Calculated properties

Pt3Cu2 intermetallic in No. 166 was studied in AM05, where its density of states within about 0.2 eV of the Fermi energy equals 0.826 states/eV per atom. RuIrGa2 intermetallic in No. 123 was studied in HSEsol+SOC, where its density of states within about 0.2 eV of the Fermi energy equals 0.201 states/eV per atom and its mean Fermi speed equals 10.22 10⁵ m/s. K2CdF6 (potassium cadmium fluoride) in No. 225 (lattice parameters set to Rb2CdF6 values) was studied in WC (remark: doubtful: a missing or small moment may come from starting with too little spin, or none), where its density of states within about 0.2 eV of the Fermi energy equals 1.014 states/eV per atom. Zr4CN3 in No. 164 was studied in DFT-HSE06, where its density of states within about 0.2 eV of the Fermi energy equals 0.221 states/eV per atom. Within rSCAN, PtB (platinum boride) in No. 129 is found to have a density of states within about 0.2 eV of the Fermi energy of 0.409 states/eV per atom. Within BLYP, L12 TiRh3 (uniaxial [111] strain of +3%, laterally clamped) is found to have a density of states within about 0.2 eV of the Fermi energy of 1.067 states/eV per atom, a mean Fermi speed of 3.644 10⁵ m/s, an energy difference ΔE with respect to the unstrained lattice of 14.79 meV/atom and a uniaxial tensile stress (negative in compression) of 10.12 GPa. L21 TaNi2Al ((001)-plane biaxial strain: -0.5%) was studied in WC, where its density of states within about 0.2 eV of the Fermi energy equals 0.583 states/eV per atom and its mean Fermi speed equals 3.607 10⁵ m/s. ScCoFeGe2 in I-4m2 (-2.25% biaxial strain in the (001) plane, other dimensions held) was studied in rMS-RPBEl, where its density of states within about 0.2 eV of the Fermi energy equals 0.523 states/eV per atom, its energy difference ΔE with respect to the unstrained lattice equals 16.57 meV/atom and its average in-plane stress (tensile positive) equals -7.663 GPa. Within vdW-DF3-opt1, La3FeBi intermetallic in No. 160 (+2% (0001) biaxial strain, out-of-plane dimension fixed) is found to have a density of states within about 0.2 eV of the Fermi energy of 0.884 states/eV per atom, an energy difference ΔE with respect to the unstrained lattice of 8.568 meV/atom and an average in-plane stress (tensile positive) of 2.423 GPa. SrAu2 intermetallic in No. 227 was studied in WC, where its density of states within about 0.2 eV of the Fermi energy equals 0.668 states/eV per atom. Within AM05, Ga5N3P2 in No. 160 is found to have a density of states within about 0.2 eV of the Fermi energy of 0.048 states/eV per atom. Within DFT-PBEsol, Ag2Al3 intermetallic in No. 164 is found to have a density of states within about 0.2 eV of the Fermi energy of 0.312 states/eV per atom. InGa3AsBi3 in No. 160 (lattice parameters set to InGa3AsSb3 values) was studied in r²SCAN+SOC, where its density of states within about 0.2 eV of the Fermi energy equals 0.073 states/eV per atom. Within TM, ordered Ag2Te0.5Se2.5 in No. 87 is found to have a density of states within about 0.2 eV of the Fermi energy of 0.465 states/eV per atom. Within DFT-HSE06, Ti4TaV3Mn2 intermetallic in No. 38 is found to have a density of states within about 0.2 eV of the Fermi energy of 0.652 states/eV per atom. Within DFT-PBEsol, YGaO2Te in No. 99 is found to have a density of states within about 0.2 eV of the Fermi energy of 0.145 states/eV per atom.